Simulation summary

compound  symmetry  theory  result
HfIr2Sc3  Fmm2, #42  HSE06  lowest zone-centre optic mode frequency (negative when imaginary) 105.9 1/cm
Ag2Al3La  P6/mmm, #191  MACE-MPA-0 (machine-learned potential)  formation energy per atom -0.4 eV/atom